First-principles data

Cd4STe3 [#8] | HSE06@PBE | calculated smallest direct gap: 1.049 eV
CsF6RbTi [#156] | PBEsol | calculated band gap: 5.03 eV
Y2ScAlO6 [P-6m2] | MACE-MPA-0 (machine-learned potential) | elastic constant C44: 95.81 GPa
MgO2Pb [#38] | r²SCAN | hole mass (harmonic mean over directions): 0.765 m_e
Pt2SSe7Ti2 [#156] | PW91 (remark: doubtful: it includes the strain energy of another functional's geometry) | energy of formation: -0.72 eV per atom
Al2La3O9Ti [#65], +0.8% isotropic strain within the (001) plane | SevenNet-0 (machine-learned potential) | volume: 11.6 Å³ per atom
magnesium metastannate [#12] | PBEsol (remark: doubtful) | hole mass (harmonic mean over directions): 2.453 m_e
Dy2KRbS4 [#12], -2% isotropic strain within the (001) plane | PBE | volume: 26.3 Å³ per atom